When Ga$_{3}$Al$_{2}$Sb$_{5}$ in #160 is calculated with r2SCAN (remark: doubtful: it includes the strain energy of another functional's geometry), the energy of formation is -0.24 eV per atom.